crystal & functional & remark & result \\
\hline
hexagonal NbAu$_2$(10$\bar{1}$0)/trigonal Te(10$\bar{1}$0) stack & r²SCAN+rVV10 with HSE06 band edges & this method failed a lab check: a barrier's change between two metals on one substrate & E$_c$ − E$_F$ at the interface 0.23 eV; E$_F$ − E$_v$ at the interface 0.18 eV \\
Ag(111) on a ZrO$_2$(100) (polar orthorhombic hafnia structure) substrate & r²SCAN+rVV10 with HSE06 band edges & - & E$_c$ − E$_F$ at the interface 1.22 eV \\
cubic TmIn$_3$(100)/cubic Rb$_2$PbCl$_6$(100) stack & r²SCAN+rVV10 with HSE06 band edges & this method failed a lab check: a barrier's change between two metals on one substrate; 4f levels left out & E$_c$ − E$_F$ at the interface 0.38 eV; E$_F$ − E$_v$ at the interface 1.89 eV \\
Pb on CdTe(001) & r²SCAN & - & interfacial energy γ 0.30 J m-2 \\
B$_{0.8}$Mg$_{0.2}$O$_{1.4}$/GaN insulator-semiconductor interface & r²SCAN with hybrid band edges & a learned potential made the glass; this method failed a lab check: barrier for electrons & electron barrier from the semiconductor into the insulator 4.171 eV \\
Pmn21 Ag3PS4(010) on F-43m BeSe(111)A & r²SCAN+rVV10 with HSE06 band edges & - & hole barrier from the film into the substrate -0.15 eV; electron barrier from the substrate into the film -1.19 eV \\
HfSn deposited on AlGaN$_2$(000$\bar{1}$) & r²SCAN & - & interfacial energy γ -1.01 J m-2 \\
amorphous SiO2/largely crystalline HfO2 with an oxide layer of 50% Ce and 50% Sn & r²SCAN with HSE06's opening & a learned potential made the glass & calculated energy gap of the slab 2.601 eV \\